formula  symmetry  theory  result
LaYCu2O2Se2  P4mm  DFT-r2SCAN  La root mean square displacement (1D RMSD) at 298 K 0.077 Å; Y root mean square displacement (1D RMSD) at 298 K 0.080 Å; Cu root mean square displacement (1D RMSD) at 298 K 0.151 Å; O root mean square displacement (1D RMSD) at 298 K 0.084 Å; Se root mean square displacement (1D RMSD) at 298 K 0.101 Å
NbPtGa  F-43m  DFT-r2SCAN  Nb root mean square displacement (1D RMSD) at 298 K 0.058 Å; Pt root mean square displacement (1D RMSD) at 298 K 0.059 Å; Ga root mean square displacement (1D RMSD) at 298 K 0.071 Å
In2Ti2O7  C2/m  DFT-r2SCAN  In root mean square displacement (1D RMSD) at 298 K 0.076 Å; Ti root mean square displacement (1D RMSD) at 298 K 0.074 Å; O root mean square displacement (1D RMSD) at 298 K 0.102 Å
LaMg3As3  R-3  r2SCAN+rVV10  La root mean square displacement (1D RMSD) at 298 K 0.086 Å; Mg root mean square displacement (1D RMSD) at 298 K 0.101 Å; As root mean square displacement (1D RMSD) at 298 K 0.089 Å
Ba4LuRe2O12  R-3m  DFT-r2SCAN  Ba root mean square displacement (1D RMSD) at 298 K 0.088 Å; Lu root mean square displacement (1D RMSD) at 298 K 0.060 Å; Re root mean square displacement (1D RMSD) at 298 K 0.058 Å; O root mean square displacement (1D RMSD) at 298 K 0.096 Å
Mn2Ge3O8  C2/m  r2SCAN+U  Mn root mean square displacement (1D RMSD) at 298 K 0.075 Å; Ge root mean square displacement (1D RMSD) at 298 K 0.061 Å; O root mean square displacement (1D RMSD) at 298 K 0.073 Å
MgZrN2  R-3m  DFT-r2SCAN  Mg root mean square displacement (1D RMSD) at 298 K 0.075 Å; Zr root mean square displacement (1D RMSD) at 298 K 0.056 Å; N root mean square displacement (1D RMSD) at 298 K 0.062 Å
ordered Mg0.25Cd0.75Se  P-43m  r2SCAN+rVV10  Mg root mean square displacement (1D RMSD) at 298 K 0.137 Å; Cd root mean square displacement (1D RMSD) at 298 K 0.148 Å; Se root mean square displacement (1D RMSD) at 298 K 0.130 Å
BaCu2Ga  R-3m  DFT-r2SCAN  Ba root mean square displacement (1D RMSD) at 298 K 0.131 Å; Cu root mean square displacement (1D RMSD) at 298 K 0.107 Å; Ga root mean square displacement (1D RMSD) at 298 K 0.122 Å
Ba3SmInS6  R-3c  r2SCAN+rVV10  Ba root mean square displacement (1D RMSD) at 298 K 0.098 Å; Sm root mean square displacement (1D RMSD) at 298 K 0.087 Å; In root mean square displacement (1D RMSD) at 298 K 0.088 Å; S root mean square displacement (1D RMSD) at 298 K 0.098 Å
Cs3Mo2O7Br  P6_3/mmc  DFT-r2SCAN  Cs root mean square displacement (1D RMSD) at 298 K 0.152 Å; Mo root mean square displacement (1D RMSD) at 298 K 0.124 Å; O root mean square displacement (1D RMSD) at 298 K 0.169 Å; Br root mean square displacement (1D RMSD) at 298 K 0.189 Å
LaYGa2O6  Pmc2_1  DFT-r2SCAN  La root mean square displacement (1D RMSD) at 298 K 0.067 Å; Y root mean square displacement (1D RMSD) at 298 K 0.068 Å; Ga root mean square displacement (1D RMSD) at 298 K 0.060 Å; O root mean square displacement (1D RMSD) at 298 K 0.076 Å
BaYAgS3  Cmcm  DFT-r2SCAN  Ag root mean square displacement (1D RMSD) at 298 K 0.115 Å; Ba root mean square displacement (1D RMSD) at 298 K 0.116 Å; Y root mean square displacement (1D RMSD) at 298 K 0.088 Å; S root mean square displacement (1D RMSD) at 298 K 0.096 Å
CaBe2As2  P-3m1  DFT-r2SCAN  Ca root mean square displacement (1D RMSD) at 298 K 0.087 Å; Be root mean square displacement (1D RMSD) at 298 K 0.097 Å; As root mean square displacement (1D RMSD) at 298 K 0.075 Å
rock-salt TiC  Fm-3m  DFT-r2SCAN  Ti root mean square displacement (1D RMSD) at 298 K 0.049 Å; C root mean square displacement (1D RMSD) at 298 K 0.056 Å
K3O(NO2)  I4cm  DFT-r2SCAN  K root mean square displacement (1D RMSD) at 298 K 0.163 Å; N root mean square displacement (1D RMSD) at 298 K 0.183 Å; O root mean square displacement (1D RMSD) at 298 K 0.174 Å
HfSn2  P6222  DFT-r2SCAN  Hf root mean square displacement (1D RMSD) at 298 K 0.074 Å; Sn root mean square displacement (1D RMSD) at 298 K 0.080 Å
Cu2CdGeS4  I-42m  DFT-r2SCAN  Cu root mean square displacement (1D RMSD) at 298 K 0.128 Å; Cd root mean square displacement (1D RMSD) at 298 K 0.120 Å; Ge root mean square displacement (1D RMSD) at 298 K 0.087 Å; S root mean square displacement (1D RMSD) at 298 K 0.097 Å
AgBS2  R3c  DFT-r2SCAN  Ag root mean square displacement (1D RMSD) at 298 K 0.206 Å; B root mean square displacement (1D RMSD) at 298 K 0.138 Å; S root mean square displacement (1D RMSD) at 298 K 0.156 Å
BiZrTaO6  P-31c  DFT-r2SCAN  Bi root mean square displacement (1D RMSD) at 298 K 0.105 Å; Zr root mean square displacement (1D RMSD) at 298 K 0.078 Å; Ta root mean square displacement (1D RMSD) at 298 K 0.072 Å; O root mean square displacement (1D RMSD) at 298 K 0.090 Å
AgCu3F7  P-1  DFT-r2SCAN  Ag root mean square displacement (1D RMSD) at 298 K 0.137 Å; Cu root mean square displacement (1D RMSD) at 298 K 0.117 Å; F root mean square displacement (1D RMSD) at 298 K 0.128 Å
weberite Pb2Sb2O7  Ima2  DFT-r2SCAN  Pb root mean square displacement (1D RMSD) at 298 K 0.101 Å; Sb root mean square displacement (1D RMSD) at 298 K 0.059 Å; O root mean square displacement (1D RMSD) at 298 K 0.091 Å
Nb2O3  R-3  DFT-r2SCAN  Nb root mean square displacement (1D RMSD) at 298 K 0.054 Å; O root mean square displacement (1D RMSD) at 298 K 0.073 Å
Co2GeO3  P-1  r2SCAN+U  Co root mean square displacement (1D RMSD) at 298 K 0.091 Å; Ge root mean square displacement (1D RMSD) at 298 K 0.084 Å; O root mean square displacement (1D RMSD) at 298 K 0.093 Å
KLa2NbO6  C2/m  DFT-r2SCAN  K root mean square displacement (1D RMSD) at 298 K 0.111 Å; La root mean square displacement (1D RMSD) at 298 K 0.070 Å; Nb root mean square displacement (1D RMSD) at 298 K 0.066 Å; O root mean square displacement (1D RMSD) at 298 K 0.091 Å
MgGa4O7  C2/c  DFT-r2SCAN  Mg root mean square displacement (1D RMSD) at 298 K 0.079 Å; Ga root mean square displacement (1D RMSD) at 298 K 0.075 Å; O root mean square displacement (1D RMSD) at 298 K 0.090 Å
MgNbOsAl  F-43m  DFT-r2SCAN  Mg root mean square displacement (1D RMSD) at 298 K 0.078 Å; Nb root mean square displacement (1D RMSD) at 298 K 0.057 Å; Os root mean square displacement (1D RMSD) at 298 K 0.058 Å; Al root mean square displacement (1D RMSD) at 298 K 0.071 Å
NaSbO3  Fd-3m  DFT-r2SCAN  Na root mean square displacement (1D RMSD) at 298 K 0.131 Å; Sb root mean square displacement (1D RMSD) at 298 K 0.054 Å; O root mean square displacement (1D RMSD) at 298 K 0.084 Å
Ca3LaRhO6  R-3c  DFT-r2SCAN  Ca root mean square displacement (1D RMSD) at 298 K 0.091 Å; La root mean square displacement (1D RMSD) at 298 K 0.085 Å; Rh root mean square displacement (1D RMSD) at 298 K 0.063 Å; O root mean square displacement (1D RMSD) at 298 K 0.095 Å
Na4OBr2  I4/mmm  DFT-r2SCAN  Na root mean square displacement (1D RMSD) at 298 K 0.160 Å; O root mean square displacement (1D RMSD) at 298 K 0.105 Å; Br root mean square displacement (1D RMSD) at 298 K 0.141 Å
K3CeY2Se6  C2/m  r2SCAN+rVV10  K root mean square displacement (1D RMSD) at 298 K 0.127 Å; Ce root mean square displacement (1D RMSD) at 298 K 0.093 Å; Y root mean square displacement (1D RMSD) at 298 K 0.094 Å; Se root mean square displacement (1D RMSD) at 298 K 0.098 Å
CoNi7  P-6m2  DFT-r2SCAN  Co root mean square displacement (1D RMSD) at 298 K 0.069 Å; Ni root mean square displacement (1D RMSD) at 298 K 0.071 Å